When the (101) face of Ti5Mn4Fe in P4/mmm (slab thickness = 11.5 Å) is calculated with PET-OMat-S (machine-learned potential), the γ_surf is 2.28 J m⁻². When potassium μ-oxo-bis(pentachlororuthenate(IV)) (K4Ru2OCl10) in I4/mmm is calculated with HSE06 hybrid DFT, the cell length a is 7.263 Å and the c-axis length is 17.21 Å. Experimentally, it has a = 7.1, c = 16.95 Å (tetragonal, single crystal, X-ray diffraction). We ran MVS on PtPd8As2 in C2/m and found that its electronic density of states near the Fermi level (within about 0.4 eV) is 0.632 states/eV per atom. We ran vdW-DF-C09 on a substitutional As impurity at the N site in LaCN2F in Cmcm (substitution level 1/20) (remark: doubtful: it includes the strain energy of another functional's geometry) and found that its substitution energy E_sub is 4.69 eV. We ran WC on a neutral Ti-site vacancy in NBT (NaBiTi2O6) in P4mm (supercell size: 40 atoms, reference: pure elements) (remark: doubtful: it includes the strain energy of another functional's geometry) and found that its E_f is 12.05 eV. We ran r2SCAN meta-GGA on a neutral Ga-site vacancy (site 1 of 3) in Ga3Al2N2P3 in Cm (supercell size: 30 atoms, reference: pure elements) and found that its E_f is 3.81 eV. When Mn2Rh6B in Fm-3m is calculated with DFT (PBEsol), the electronic density of states near the Fermi level (within about 0.4 eV) is 1.028 states/eV per atom, the degree of spin polarisation around E_F is 44.95 % and the largest atomic spin magnetic moment is 3.511 Bohr magnetons. When HfWTi2O8 in P-4m2 is calculated with r2SCAN meta-GGA, the enthalpy of formation is -3.03 eV per atom. We ran DFT-LDA on a substitutional Bi impurity at the Sb site in HgSbP in P3m1 (substitution level 1/9) and found that its electronic density of states near the Fermi level (within about 0.4 eV) is 0.317 states/eV per atom. When the (010) face of Nb3CN2 in P21 (slab thickness = 15.6 Å) is calculated with r2SCAN+D3(BJ), the calculated energy gap is 0.00 eV. We ran DFT-LDA on the (010) surface of RbK2SnSb3 in Cm (4.3 Å film) (remark: doubtful: it includes the strain energy of another functional's geometry) and found that its γ_surf is 0.43 J m⁻². When the (101) face of copper aluminium diselenide (CuAlSe2) in P42/m (slab thickness = 16.7 Å) is calculated with TASK, the IP is 5.76 eV.